Computed values

Calculations on niobium dioxide (I41/amd, no. 141) (-1.5% biaxial strain in the (110) plane) with DFT-LDA yield a N(E) within ~0.2 eV of EF of 0.246 states/eV per atom, an E_strain of 4.576 meV per atom and an avg. in-plane stress (+ = tension) of -4.433 GPa.

Calculations on the sodium cobalt titanium oxide NaCoTiO4 (Pnma, no. 62) with r²SCAN yield a largest local spin magnetic moment μ_spin of 0.000 Bohr magnetons.

Calculations on cadmium tin nitride (P3m1, no. 156) (at 3 GPa) with GGA-PBE yield an average volume per atom of 16 A^3/atom.

With PET-OMAD-S (machine-learned potential), we obtain for Al2PAs (R3m) an isotropic shear modulus μ (Hill approximation) of 38.70 GPa, a Young's modulus (Voigt–Reuss–Hill average) of 99.20 GPa, a C11 of 136.1 GPa, a C12 of 50.92 GPa, a C13 of 41.27 GPa and a C33 of 142.4 GPa.